Formula  System  Functional  Remark  Vacuum level step across the film (positive-polarization side minus negative-polarization side) [eV]
a free-standing (111) film of 8 cation layers cut from polar orthorhombic (Pca21) HfO2  polar axis c, with 4 H2O taken up on each face per 45 Å² cell  LDA on r²SCAN+rVV10 geometries  not checked against measurements; some molecules are loosely bound and turn easily; sensitive to the arrangement of H  -2.79